First-principles data

In2Ga2AsP3 in R3m, neutral In vacancy (next to 1 As and 3 P), 32-atom cell
functional: RPBE
remark: doubtful: the moment doesn't fit the electron count, so bands are partly filled on this k-mesh
total magnetic moment per cell: 0.684 μB
largest atomic spin magnetic moment: 0.082 μB

hexagonal ordered Ge1.5Si1.5N4 in P-6, neutral V_Ge, 42-atom cell
functional: GGA-PBEsol
remark: doubtful
total magnetic moment per cell: 4 μB
largest atomic spin magnetic moment: 0.667 μB